Calculated properties

SnPtSe<sub>4</sub> (tin platinum selenide) in P-3m1 by SCAN+rVV10 -> electronic density of states near the Fermi level (within about 0.4 eV) 0.159 states/eV per atom
intermetallic Ti<sub>3</sub>PdAl<sub>2</sub>(100) in Cmmm, 3.8 Å thick film by r²SCAN -> average distance from each atom to its closest neighbor 2.589 angstrom, geometric slab thickness excluding atomic radii 2.181 angstrom, shortest nearest-neighbor distance 2.525 angstrom
InCu<sub>3</sub>O<sub>2</sub> (indium copper oxide) in Cmce, (010) surface plane, 11.0 Å thick film by GAM -> computed E<sub>gap</sub> 0.75 eV
Mg<sub>4</sub>SeTe<sub>3</sub> in Amm2 by EV93 -> hole effective mass (harmonic mean over directions) 0.546 m_e
MgRh2Si in Cmcm, (001) surface, 17.5 Å film by GGA-PBEsol -> specific surface energy 2.19 J m-2
intermetallic TiNbPd<sub>14</sub> in Cmmm by HSE -> TiPd<sub>7</sub>–NbPd<sub>7</sub> mixing energy (I4/mmm endmembers as reference) -5.351 meV atom⁻¹
β-iron disilicide, Au<sub>Fe</sub> (site 2 of 2), sublattice concentration 1/8 by LDA (remark: doubtful) -> cell spin magnetic moment 0.001 μB, maximum local spin moment 0.000 μB
PdNb<sub>2</sub>Te<sub>6</sub> (palladium niobium telluride), Sn<sub>Nb</sub> in a sheet, sublattice concentration 1/6 by r2SCAN+SOC -> electronic density of states near the Fermi level (within about 0.4 eV) 0.351 states/eV per atom
intermetallic LaPt<sub>2</sub>Ga in P6<sub>3</sub>/mmc by LDA -> electronic density of states near the Fermi level (within about 0.2 eV) 0.469 states/eV per atom
Ba<sub>2</sub>InTe<sub>4</sub> (barium indium telluride) in P2<sub>1</sub>/m, neutral Te<sub>In</sub>, 28 atoms per supercell by r²SCAN -> avg. 1NN radial relaxation around the defect (+ outward, − inward) 0.112 angstrom, maximum host-atom displacement 0.536 angstrom
RbGaSbH in P3m1 by HISS -> computed smallest valence-to-conduction band gap at the same k-point 1.653 eV
CuSbTe(110) in Pnma, 8.2 Å thick film by GGA-PBEsol -> computed E<sub>gap</sub> 0.54 eV
Sn<sub>5</sub>Ge<sub>9</sub> (tin germanide) in Cm, neutral Ge<sub>Sn</sub> (site 5 of 5), 42 atoms per supercell by HSE -> electronic density of states near the Fermi level (within about 0.4 eV) 0.039 states/eV per atom
filled skutterudite LaRu<sub>4</sub>As<sub>12</sub>, Pb<sub>As</sub>, sublattice concentration 1/24 by r2SCAN+SOC -> electronic density of states near the Fermi level (within about 0.4 eV) 0.352 states/eV per atom
BeCN2 in I-4m2 by r²SCAN (remark: doubtful) -> hole effective mass (harmonic mean over directions) 0.759 m_e
Ba<sub>2</sub>ZnAsSb(010) in P2<sub>1</sub>/m, 11.5 Å thick film by r²SCAN -> specific surface energy 0.65 J m-2
Cs2Cu3HfF12 in R-3m, neutral F interstitial, 36-atom cell by r²SCAN (remark: not the ground state) -> cell spin magnetic moment 7 μB, maximum local spin moment 0.996 μB
K5CoSeO2 in P4/mmm, As_Se center, 1 out of 4 by HSE (remark: doubtful: the result may owe much to the strain of another method's geometry) -> computed largest E<sub>g</sub> near the Fermi energy 1.605 eV, computed E<sub>gap</sub> (HOMO-LUMO) 0.321 eV
yttrium niobate (YNbO<sub>4</sub>) in P2/c, neutral Nb<sub>Y</sub>, 24 atoms per supercell by GGA-PBEsol -> cell spin magnetic moment 2 μB, maximum local spin moment 0.636 μB
IrB<sub>3</sub> (iridium boride) in P6<sub>3</sub>/mmc, neutral Va<sub>B</sub> (4-fold site), 32-atom supercell, Ir-rich conditions by LDA (remark: doubtful: it includes the strain energy of another functional's geometry) -> energy of formation 0.81 eV
KPbF<sub>2</sub>Br(110) in Cmcm, 10.8 Å thick film by HSE -> ionization energy 6.07 eV
intermetallic V<sub>2</sub>Pd<sub>3</sub> in Cmcm by MEAM (force field) -> minimum optical phonon frequency ω<sub>min</sub> at the Γ point (imaginary modes negative) 107.7 cm^-1
BeZnSi<sub>2</sub>As<sub>4</sub> in C2 by r²SCAN -> mean atomic volume 20.2 Å³/atom
Nb<sub>6</sub>CN<sub>5</sub> in P-6m2, Sn<sub>Nb</sub> (site 1 of 3), sublattice concentration 1/24 by GGA-PBEsol -> electronic density of states near the Fermi level (within about 0.4 eV) 0.324 states/eV per atom
ytterbium(II) bromide (YbBr<sub>2</sub>) in Pnnm, (001) surface plane, 10.6 Å thick film by GGA-PBEsol (remark: 4f levels left out) -> E<sub>vac</sub> − E<sub>CBM</sub> 2.23 eV
intermetallic PtNiAl<sub>2</sub>, thin (110)-oriented layer, thickness of about 8 Å, with substitution of the outermost Al by Ti by HSE -> computed E<sub>gap</sub> 0.00 eV
Sn<sub>2</sub>Ge<sub>3</sub>Se<sub>4</sub>Te in Cm by HISS+SOC -> computed E<sub>gap</sub> 0.54 eV
Ge<sub>6</sub>SnSe<sub>8</sub> in R-3, freestanding sheet, number of layers: 1 by SOGGA -> E<sub>vac</sub> − E<sub>CBM</sub> 4.66 eV
Sb<sub>2</sub>STe<sub>2</sub> in Cm, neutral S<sub>i</sub>, 30-atom simulation cell, with respect to the elemental phases by r2SCAN+D3(BJ) -> energy of formation 1.01 eV
Zr<sub>2</sub>NiGe<sub>2</sub> (zirconium nickel germanide) in C2/m by PET-OMat-S (machine-learned potential) -> arithmetic mean of the Voigt and Reuss shear moduli 77.86 GPa, VRH-averaged elastic modulus E 196.7 GPa, ν<sub>VRH</sub> 0.263, speed of sound (longitudinal, polycrystalline) 5.668 km s⁻¹, aggregate shear-wave velocity V<sub>S</sub> 3.214 km s⁻¹, θ<sub>D</sub>^el 413.6 K
lanthanum sulfide (La<sub>2</sub>S<sub>3</sub>) in C2/m, neutral Va<sub>S</sub> (site 2 of 2), 30 atoms per supercell by r²SCAN (remark: doubtful: the moment doesn't fit the electron count, so bands are partly filled on this k-mesh) -> computed largest E<sub>g</sub> near the Fermi energy 1.617 eV, computed E<sub>gap</sub> (HOMO-LUMO) 0.000 eV [experiment: undoped La2S3 (phase not stated): band gap 2.8 eV]
Ta5NbAs3P3 in P3m1, neutral As vacancy (site 2 of 3), 36-atom cell by r²SCAN -> avg. 1NN radial relaxation around the defect (+ outward, − inward) -0.030 angstrom, maximum host-atom displacement 0.044 angstrom